{"compound": "monoclinic As2Se3", "space_group": "P21/c", "system": "Ba on As's site, on the 4e site with 3 Se neighbours at a mean 2.42 Å", "method": "r2SCAN+rVV10", "Bader charge of the Ba atom in charge state +1 [e]": 1.46, "Bader charge of the Ba atom in charge state -1 [e]": 1.40}